First-principles data

Within RPBE//rev-vdW-DF2, Ta(CH3C(CH2)(CH3)N)(N(CH3)2)3 adsorbed on Si-terminated TaSi2(10-12) (remark: the same calculation in rev-vdW-DF2 missed its lab check) is found to have a formation energy relative to Ta(s), CH4(g), NH3(g) and H2(g) of 10.47 eV.